Compound & Symmetry & Functional & Result \\
\hline
MnSnF6 (manganese tin fluoride) & R-3, no. 148 & r2SCAN+U & shortest Sn–F bond length 1.97 Å; shortest Mn–F bond length 2.11 Å \\
Sc3GaS6 (scandium gallium sulfide) & Cmc2_1, no. 36 & r2SCAN & shortest Ga–S bond length 2.25 Å; shortest Sc–S bond length 2.54 Å \\
Ca-Y compound Ca3Y & R-3m, no. 166 & r2SCAN & shortest Ca–Y bond length 3.77 Å; shortest Ca–Ca bond length 3.82 Å \\
Ca3EuN2I2 & Pm, no. 6 & r2SCAN & shortest Ca–N bond length 2.50 Å; shortest Eu–N bond length 2.55 Å; shortest Ca–I bond length 3.25 Å \\
BaAg2SiTe3S & Cm, no. 8 & r2SCAN+rVV10 & shortest Si–S bond length 2.11 Å; shortest Si–Te bond length 2.51 Å; shortest Ag–S bond length 2.66 Å; shortest Ba–S bond length 3.25 Å \\
Ca2PuZrN4 (calcium plutonium zirconium nitride) & P2/m, no. 10 & r2SCAN & shortest Zr–N bond length 2.27 Å; shortest Pu–N bond length 2.34 Å; shortest Ca–N bond length 2.50 Å \\
Ba4MgGe2N6 & Fddd, no. 70 & r2SCAN & shortest Ge–N bond length 1.84 Å; shortest Mg–N bond length 2.20 Å; shortest Ba–N bond length 2.61 Å \\
Hf3ZrN2 & C2/m & r2SCAN & shortest Hf–N bond length 2.23 Å; shortest Zr–N bond length 2.29 Å \\
Eu2MgTcO6 & C2/m & r2SCAN & shortest Tc–O bond length 1.96 Å; shortest Mg–O bond length 2.03 Å; shortest Eu–O bond length 2.37 Å \\
PbZnMnF6 & P-31c & r2SCAN+U & shortest Zn–F bond length 2.03 Å; shortest Mn–F bond length 2.12 Å; shortest Pb–F bond length 2.48 Å \\
Y8Sn3Te4Se & R-3m, no. 166 & r2SCAN+rVV10 & shortest Y–Se bond length 3.00 Å; shortest Y–Sn bond length 3.00 Å; shortest Y–Te bond length 3.13 Å \\
RbHgSbCl6 & P312 & r2SCAN+rVV10 & shortest Sb–Cl bond length 2.67 Å; shortest Hg–Cl bond length 2.68 Å; shortest Rb–Cl bond length 3.24 Å \\
Ru-Pd-Al compound RuPd4Al5 & P4/mmm, no. 123 & r2SCAN & shortest Ru–Al bond length 2.56 Å; shortest Pd–Al bond length 2.62 Å \\
Ra2LaPaO6 (radium lanthanum protactinium oxide) & C2/m, no. 12 & r2SCAN & shortest Pa–O bond length 2.19 Å; shortest La–O bond length 2.41 Å; shortest Ra–O bond length 2.78 Å \\
K3SmTb2O6 & C2/m & r2SCAN & shortest Tb–O bond length 2.32 Å; shortest Sm–O bond length 2.36 Å; shortest K–O bond length 2.77 Å \\
Ca3SiH2 & Cmcm, no. 63 & r2SCAN & shortest Ca–H bond length 2.21 Å; shortest Ca–Si bond length 3.16 Å \\